First-principles data

Crystal  Functional  Remark  Result
chromium (110)–beryllium aluminate (100) interface  r²SCAN+rVV10  this method failed a lab check: a work of adhesion's change between two substrates  ideal work of separation (W_sep) 1.85 J m⁻²; W_ad (capped at 2γ_metal) 1.85 J m⁻²; θ_c 114 deg
Ti₉Se₂ (010) on top of cubic tantalum nitride (100)  r²SCAN+rVV10  -  separation work 2.81 J m⁻²; d_min (film–substrate) 2.00 angstrom; work function of Ti₉Se₂ minus that of TaN 0.878 eV
nickel disilicide (110) on top of silver aluminum telluride (101)  r²SCAN+rVV10  this method failed a lab check: work of separation  separation work 0.911 J m⁻²
sodium telluride (111) on top of molybdenum diselenide (0001)  r²SCAN+rVV10  -  separation work 0.281 J m⁻²; d_min (film–substrate) 2.96 angstrom; dipole potential step across the interface -0.495 eV
Sr₃P₄ (110) on top of AlInP₂ (100) [zincblende (110)], lattice match 2  r²SCAN+rVV10  -  separation work 0.837 J m⁻²; d_min (film–substrate) 2.36 angstrom; dipole potential step across the interface -1.29 eV
titanium dioxide (101) [P4₂/mnm] on top of magnesium antimonide (10-11)  r²SCAN+rVV10  -  separation work 1.03 J m⁻²; d_min (film–substrate) 2.00 angstrom; dipole potential step across the interface 0.584 eV
Sc₄C₃ (110) on top of cesium chloride (110)  r²SCAN+rVV10  -  separation work 0.949 J m⁻²; d_min (film–substrate) 2.64 angstrom; dipole potential step across the interface 1.70 eV
bismuth germanate (110) on top of aluminum antimonide (110)  r²SCAN+rVV10  -  separation work 0.953 J m⁻²; d_min (film–substrate) 1.71 angstrom; dipole potential step across the interface -0.172 eV
rubidium chloride (100) on top of lead telluride (100), lattice match 2  r²SCAN+rVV10  -  separation work 0.235 J m⁻²; d_min (film–substrate) 3.11 angstrom; dipole potential step across the interface -0.527 eV
lead (111)–vanadium carbide (001) interface  r²SCAN+rVV10  -  ideal work of separation (W_sep) 0.980 J m⁻²; W_ad (capped at 2γ_metal) 0.931 J m⁻²; θ_c 0 deg; film–substrate separation 2.65 angstrom
I41md NbAs(103) on P41212 TeO2(110), fit 3  r²SCAN+rVV10  this method failed a lab check: work of separation  separation work 0.946 J m⁻²
cubic boron nitride (100) on top of zinc phosphide (001)  r²SCAN+rVV10  -  separation work 2.01 J m⁻²; d_min (film–substrate) 1.82 angstrom; dipole potential step across the interface 2.85 eV
SrNbO₃ (101) on top of α-W (110)  r²SCAN+rVV10  -  separation work 3.07 J m⁻²; d_min (film–substrate) 2.13 angstrom; work function of SrNbO₃ minus that of W -2.82 eV
copper dialuminide (101) on top of LaAsTe (001)  r²SCAN+rVV10  this method failed a lab check: work of separation  separation work 1.16 J m⁻²
Pm-3m CsAu(100) on Pm-3m BaSnO3(100), fit 2  r²SCAN+rVV10  -  separation work 0.533 J m⁻²; d_min (film–substrate) 3.16 angstrom; dipole potential step across the interface -2.33 eV
titanium aluminide (001) on top of ceria (111)  r²SCAN+rVV10  this method failed a lab check: work of separation  separation work 3.18 J m⁻²
sodium iodide (100) on top of titanium disulfide (0001)  r²SCAN+rVV10  -  separation work 0.229 J m⁻²; d_min (film–substrate) 3.38 angstrom; dipole potential step across the interface -0.236 eV
ScPd₃ (100) on top of copper diselenide (101)  r²SCAN+rVV10  -  separation work 2.50 J m⁻²; d_min (film–substrate) 2.42 angstrom; work function of ScPd₃ minus that of CuSe₂ -1.06 eV
F-43m ZnSe(110) on P4mm BaTiO3(100), fit 4  r²SCAN+rVV10  -  separation work 0.535 J m⁻²; d_min (film–substrate) 2.01 angstrom; dipole potential step across the interface 0.225 eV
TaMoN (001) on top of tungsten carbide (10-10)  r²SCAN+rVV10  -  separation work 2.44 J m⁻²; d_min (film–substrate) 2.08 angstrom; work function of TaMoN minus that of WC -2.83 eV
SrAg₅ (0001) on top of cobalt aluminide (110)  r²SCAN+rVV10  -  separation work 2.41 J m⁻²; d_min (film–substrate) 2.53 angstrom; work function of SrAg₅ minus that of CoAl -0.813 eV
Fm-3m PbS(110) on I-42d CuInS2(101)  r²SCAN+rVV10  -  separation work 0.762 J m⁻²; d_min (film–substrate) 2.49 angstrom; dipole potential step across the interface -1.14 eV
barium zirconate (110) on top of cadmium tin arsenide (110)  r²SCAN+rVV10  -  separation work 1.12 J m⁻²; d_min (film–substrate) 2.08 angstrom; dipole potential step across the interface -1.27 eV
barium zirconate (110) on top of CaMg₂Sb₂ (0001)  r²SCAN+rVV10  -  separation work 0.994 J m⁻²; d_min (film–substrate) 1.94 angstrom; dipole potential step across the interface -0.460 eV